Simulation summary

compound	symmetry	case	theory	remark	average strain perpendicular to the loading direction [%]
Li2TaNbO6	R-3	+3% uniaxial strain along [11-20]	PBEsol	-	-0.619
Cu2Sc2S3Se	C2	-3% uniaxial strain along [100]	PBEsol	doubtful	1.401
Sn4S5Se3	R3m	uniaxially strained by -0.75% along [1-100]	r²SCAN	-	0.173
HfOs2	P63/mmc	uniaxially strained by -0.75% along [11-20]	r²SCAN	-	0.252
CdSnO3	R32	uniaxially strained by +1.5% along [1-100]	PBEsol	-	-0.573
AlB2-type ErSi2	-	uniaxially strained by +1% along [0001]	PBEsol	-	-0.060
Zr2MoN3	P-3m1	uniaxially strained by -0.8% along [0001]	PBEsol	-	0.305
GaAlO3	R3c	+3% uniaxial strain along [0001]	PBEsol	-	-0.587
Sc2In2AlN5	R3m	-2.25% uniaxial strain along [0001]	PBEsol	-	0.475
NbMoS4	R3m	uniaxially strained by -0.8% along [1-100]	PBE+D3(BJ)	-	0.188
Ni6GaSi	P4/mmm	uniaxially strained by +1% along [110]	LDA	-	-0.313
Ga2ScN3	P63mc	+2.4% uniaxial strain along [11-20]	PBE	-	-0.680
rutile SnO2	-	uniaxially strained by -3% along [001]	PBEsol	-	1.122
W2Se3Te	P3m1	uniaxially strained by -1% along [11-20]	rev-vdW-DF2	-	0.177
wurtzite GaAs	P63mc	uniaxially strained by -0.75% along [0001]	PBEsol	-	0.137
MgZn3S3Te	P3m1	uniaxially strained by +3% along [11-20]	PBEsol	-	-0.926
GaSc5N6	P-6m2	uniaxially strained by +1.5% along [0001]	r²SCAN	-	-0.373
alpha-CuAlCl4	-	uniaxially strained by -0.5% along [001]	PBEsol	-	0.271
CuPt-ordered InGaP2	R3m	+1% uniaxial strain along [0001]	PBEsol	-	-0.218
Li2MnFeO4	I-4m2	-2% uniaxial strain along [110]	PBE	-	0.450
CaCu5-type LaCo5	P6/mmm	uniaxially strained by -1% along [1-100]	PBEsol	-	0.366
Pb2SSe	R-3m	uniaxially strained by -0.5% along [1-100]	PBE	-	0.154
Ti5C2N3	I4/mmm	uniaxially strained by -1.5% along [001]	PBE	-	0.280
IrRh2Sn	I4/mmm	uniaxially strained by +3.6% along [001]	r²SCAN	-	-1.143